DFT results

According to r2SCAN, LiCaSnN (I4mm) has a TD-DFT optical penetration depth δ_p at λ = 30.4 nm of 20.5 nm, a TD-DFT optical penetration depth δ_p at λ = 58.4 nm of 38.7 nm, a 30.4 nm reflectivity calculated with time-dependent DFT of 0.75 % and a 58.4 nm reflectivity calculated with time-dependent DFT of 0.40 %.
According to r2SCAN, RuPtBe2 (Fm-3m) has a TD-DFT optical penetration depth δ_p at λ = 30.4 nm of 20.8 nm, a TD-DFT optical penetration depth δ_p at λ = 58.4 nm of 6.1 nm, a 30.4 nm reflectivity calculated with time-dependent DFT of 0.88 % and a 58.4 nm reflectivity calculated with time-dependent DFT of 24.7 %.